DFT results

We ran HSE on the Ni-Cu-Al compound NiCu₃Al in I4mm and found that its density of electronic states g(E) within roughly 0.2 eV on either side of the Fermi level is 0.310 states/eV per atom.